| compound | space group | case | functional | remark | result |
|---|---|---|---|---|---|
| amorphous Si₂N₂O at surface coverages of 1.7 nm⁻² for NH₂, 3.4 nm⁻² for OH and 3.4 nm⁻² for NH | - | band of the O-H stretch of OH bonded to Si (the lower in wavenumber of 2 such; one mode per cell), slab model with a cell area of 1.2 nm² | r2SCAN+rVV10 | not checked against measurements; one small patch, and a learned potential made the glass | infrared intensity (per cell, field normal to the surface) 15 km/mol |
| trisilylamine adsorbed on Ir(111), with a quarter layer of O in fcc hollows (2×2) | - | coverage 0.98 per nm², reacted: split into Si3NH4 (on Ir and O) and 5 × H (on Ir), 5 Si-H bonds opened | r2SCAN+rVV10 | not checked against measurements; other products may be lower | reactive adsorption energy from the gas (negative if exothermic) -7.02 eV |
| amorphous InGaZnO4 of low density (5.24 g/cm³) | - | In atom (bonded to 5 O at 2.05 to 2.20 Å) (the higher in coupling of 2 such), defect-free, quenched sample 1 | r2SCAN meta-GGA | such values missed their lab check, which had only other elements; a learned potential made the glass | quadrupole coupling C_Q of ¹¹⁵In 167 MHz; field-gradient asymmetry η 0.63 |
| CH₃NCH₂ adsorbed on the Rh(111) surface | - | - | rev-vdW-DF2 | this method missed its lab check | adsorption energy (negative if bound) -1.77 eV; formation energy (against CH4(g), NH3(g) and H2(g)) 1.34 eV |
| amorphous gallium zinc oxide with an atomic Ga:Zn ratio of 2:1 | - | O vacancy (charge +1; the missing O was bonded to 2 Ga and 1 Zn; nearest metals Ga at 1.9 Å, Zn at 2.0 Å, Ga at 2.2 Å, Ga at 3.2 Å and Ga at 3.5 Å) | r2SCAN meta-GGA | not checked against measurements; a learned potential made the glass; this form is never the stable one in HSE06 | standard deviation of the whole ESR pattern from In, Ga and H hyperfine splittings 109.9 mT; standard deviation of the whole ESR pattern from In, Ga and H hyperfine splittings (without the nucleus that adds most) 2.9 mT; participation ratio of the spin (as a share of a cell of about 170 atoms) 0.029 |
| Ta(110) with one in four surface atoms substituted by Pt | - | - | DFT (PBEsol) | the added element's arrangement is assumed | work function 4.54 eV |
| cobalt disilicide (CoSi₂) | #225 | off-center Ta_Co | r2SCAN meta-GGA | - | relaxation volume (192-site supercell) 12.8 Å³; distance from the defect atom to the nearest Si atom 2.43 Å; displacement of the Ta defect atom from the center of its site 0.84 Å; Bader charge of the Ta defect atom 0.71 e |
| In adatom on a free-standing 1T-SnS₂ monolayer with a nearest-neighbour S divacancy across the layer, one vacancy in the top and one in the bottom face | - | at its most stable site | r2SCAN+rVV10 | - | distance from the sheet's mid-plane 0.00 Å; Bader charge of In 1.14 e; Hirshfeld moment of In 0.02 μB; net spin moment 1 μB; shortest In-S distance 2.58 Å |